Simulation summary

Calculations on a neutral interstitial H atom (H(i)) in BiTeI (space group P3m1, trigonal) (27-atom cell, from the pure elements) with r2SCAN+D3(BJ) (remark: doubtful) yield a defect formation energy of 1.2 eV.
Calculations on a neutral Na vacancy in a sheet of NaTiWO4 (28-atom cell, from the pure elements) with PBEsol yield a defect formation energy of 0.1 eV.
With r2SCAN, we obtain for a neutral Si vacancy (next to 6 Co, 1 Ni and 6 Si) in Co3NiSi4 (space group R3) (32-atom cell, from the pure elements) a defect formation energy of 1.3 eV.
With SevenNet-0 (machine-learned potential), we obtain for a neutral Si vacancy (VSi) (next to 2 Ge and 2 Sn) in SnGeSi4 (space group P2_1, monoclinic) (24-atom cell, from the pure elements) a defect formation energy of 0.8 eV.